* monoclinic In3Al2P2As3 (space group Cm), neutral Al vacancy (V_Al) (site 2 of 2), 30-atom host supercell: DFT (r2SCAN) average outward displacement of the defect's nearest neighbors -0.060 Å, largest atomic shift in the host crystal 0.291 Å
* rhombohedral ScGaN2 (space group R-3m): SevenNet-0 (machine-learned potential) volume per atom 11 Å^3/atom
* (100) monoclinic AlPb surface (space group C2/m), film thickness 21.1 Å: EAM (force field) specific surface energy 0.5 J/m^2
* (10-10) 2H-SiC surface, H-terminated 5.4 Å slab: DFT (r2SCAN) ionisation energy 5.2 eV
* hexagonal NaBa6Sc (space group P-6m2): DFT-PBE lattice constant a 8.439 Å, unit-cell edge length c 6.872 Å
* monoclinic Ga3PAs2 (space group Cm): DFT (LDA) ΔH_f -0.3 eV per atom
* K3ClI2 (space group C2/m), neutral Cl vacancy, under +2.4% of biaxial strain in the (11-20) plane (on the ordered crystal's own axes), 24-atom cell, from the pure elements: MACE-MPA-0 (machine-learned potential) (remark: doubtful) formation energy E_f 4.0 eV
* trigonal Hf2TiNb3N6 (space group P3m1): DFT-PBE ΔH_f -1.3 eV per atom
* Mg2Si, film, in (111) orientation,, with a thickness of about 15 Å: DFT-PBEsol calculated band gap 0.4 eV
* MnAlGe, film, in (001) orientation,, roughly 12 Å in thickness, outermost Al sites occupied by Mg: DFT-PBE WF 3.7 eV
* rhombohedral SiC4 (space group R3m), neutral C vacancy (V_C) (site 7 of 8), supercell of 40 atoms, under silicon-rich conditions: PBE+D3 (remark: doubtful: it includes the strain energy of another functional's geometry) formation energy E_f 2.1 eV
* CaCuO2 (space group P4/mmm), neutral Ca vacancy, 32-atom cell, from the pure elements: DFT-PBEsol formation energy E_f 7.1 eV
* wulfenite (PbMoO4) (space group I41/a), (001) surface, 15.4 Å film: r²SCAN+rVV10 calculated band gap 2.8 eV
* In3GaAs2Sb2 (space group Cm), (010) surface, 4.4 Å film: DFT-PBEsol electron affinity 3.7 eV
* TiN, Zr on the Ti site (Zr_Ti), on 1 of 16 sublattice sites: DFT (LDA) (remark: doubtful) energy of substitution 0.6 eV
* Mg4GeSiO8 (space group P3m1), neutral Ge interstitial, 28-atom cell, from the pure elements: SevenNet-0 (machine-learned potential) formation energy E_f 4.6 eV
* (010) monoclinic In2AlP2As surface (space group Cm), film thickness 4.1 Å: DFT (r2SCAN) electron affinity 3.5 eV
* (110) AlAs surface, film thickness 6.1 Å: DFT (r2SCAN) ionisation energy 5.6 eV [measured: AlAs (F-43m): ionisation energy = 6 eV]
* Pt2SSe3 (space group P3m1), P substituting for S, 1 in 4: PBE+D3(BJ) density of states N(E) averaged over approximately E_F ± 0.4 eV 0.226 states/eV per atom
* (11-20) hexagonal MoRu surface (space group P-6m2), film thickness 5.5 Å: DFT (r2SCAN) (remark: doubtful: it includes the strain energy of another functional's geometry) specific surface energy 2.8 J/m^2
* monoclinic TaNbO5 (space group Pm), neutral antisite Nb on the Ta sublattice (Nb_Ta), 28-atom host supercell: DFT-PBEsol average outward displacement of the defect's nearest neighbors 0.002 Å, largest atomic shift in the host crystal 0.027 Å
* (010) monoclinic TaWC2 surface (space group C2/m), film thickness 6.2 Å: DFT-PBEsol specific surface energy 3.1 J/m^2
* (11-20) hexagonal RuNiAl6 surface (space group P-6m2), film thickness 4.2 Å: DFT (r2SCAN) WF 4.4 eV
* rhombohedral GaAlNAs (space group R3m): DFT-PBE density of states N(E) averaged over approximately E_F ± 0.4 eV 0.150 states/eV per atom